Crystal & Case & Method & Remark & Average adatom–adatom binding energy per atom of the cluster, isolated-adatom reference (positive = attractive) [eV] & Energy required to detach a single atom from the cluster onto the bare surface as an isolated adatom [eV] & per-atom atomization energy of the supported cluster, to free atoms and the bare surface [eV] & Splitting energy into 2-atom + 2-atom adsorbed clusters [eV] \\
\hline
Pd4/W(110) & lowest-energy isomer identified, without surface reaction & RPBE & the same calculation in r2SCAN+rVV10 missed its lab check & 0.03 & 0.06 & 4.01 & 0.11 \\